Simulation summary

| formula | space group | case | method | remark | result |
|---|---|---|---|---|---|
| CuCdAlS3 (copper cadmium aluminum sulfide) | #8 | Bi(S) | r2SCAN, against HSE06's band edges | - | donor ionisation energy (EC − ED) 1.54 eV; acceptor ionization energy 1.12 eV; energy separation between the deepest defect level and the nearest band edge 0.80 eV; defect-related photoluminescence (PL) peak energy 0.87 eV; classical capture barrier height in the configuration coordinate diagram 0.73 eV |
| rock-salt MgS | Fm-3m | Se on S's site | r2SCAN, against HSE06's band edges | - | donor ionisation energy (EC − ED) 3.55 eV; energy separation between the deepest defect level and the nearest band edge 0.26 eV |
| K3DyAs2S8 | #15 | Zn(i) | r2SCAN+rVV10, against HSE06's band edges | 4f levels left out | donor ionisation energy (EC − ED) 1.46 eV; acceptor ionization energy 1.98 eV; energy separation between the deepest defect level and the nearest band edge 1.31 eV |
| Ca3Si2O7 (tricalcium disilicate) | #14 | Ag(i) | r2SCAN, against HSE06's band edges | - | donor ionisation energy (EC − ED) 1.91 eV; acceptor ionization energy 4.61 eV |
| Sc3IrO6 (scandium iridium oxide) | #148 | Rh(i) | r2SCAN, against HSE06's band edges | - | donor ionisation energy (EC − ED) 2.71 eV; acceptor ionization energy 1.47 eV; energy separation between the deepest defect level and the nearest band edge 1.58 eV |
| GeS2 | I-42d | interstitial H | r2SCAN, against HSE06's band edges | - | donor ionisation energy (EC − ED) 1.44 eV; energy separation between the deepest defect level and the nearest band edge 1.44 eV; acceptor ionization energy 2.26 eV; H⁺ interstitial formation energy at the valence band edge -0.44 eV |
| HoSeBr | #59 | Be(i) | r2SCAN+rVV10, against HSE06's band edges | 4f levels left out | donor ionisation energy (EC − ED) 0.23 eV; energy separation between the deepest defect level and the nearest band edge 0.35 eV |
| InSiAs | #44 | F(i) | r2SCAN+rVV10, against HSE06's band edges | - | donor ionisation energy (EC − ED) 0.69 eV; acceptor ionization energy 0.48 eV; energy separation between the deepest defect level and the nearest band edge 0.48 eV |
| 2H-silicon carbide | - | Mn(Si) | r2SCAN, against HSE06's band edges | - | donor ionisation energy (EC − ED) 1.79 eV; acceptor ionization energy 1.82 eV |
| monoclinic Cu2SiS3 | - | Sb(Si) | r2SCAN, against HSE06's band edges | - | donor ionisation energy (EC − ED) 1.79 eV; acceptor ionization energy 1.15 eV; energy separation between the deepest defect level and the nearest band edge 1.15 eV; defect-related photoluminescence (PL) peak energy 1.04 eV; classical capture barrier height in the configuration coordinate diagram 1.01 eV |
| NiSi64 | R-3m | interstitial Au | r2SCAN, against HSE06's band edges | - | donor ionisation energy (EC − ED) 0.10 eV; acceptor ionization energy 0.80 eV; energy separation between the deepest defect level and the nearest band edge 0.10 eV |
| AlS | R3m | interstitial F | r2SCAN+rVV10, against HSE06's band edges | - | donor ionisation energy (EC − ED) 0.30 eV; acceptor ionization energy 1.91 eV; energy separation between the deepest defect level and the nearest band edge 0.30 eV |